Simulation summary

crystal, symmetry, method, remark, result
CaMo3Tc3Ge6, "P6mm, no. 183", DFT-r2SCAN, -, cell volume per atom 16.5 Å³ per atom
Sr4Dy2NiAl2O11, "Immm, no. 71", DFT-HSE06, 4f levels left out, theoretical direct gap Eg^dir 4.08 eV
CaCo2O4, "P2/m, no. 10", r²SCAN+rVV10, -, mass per unit volume 5.02 g/cc; formation energy ΔEcp relative to the most competing phases 75 meV per atom; E_coh 5.29 eV/atom
KCdGaAs2, "Pnma, no. 62", HSE06+D3, -, theoretical electronic band gap 0.47 eV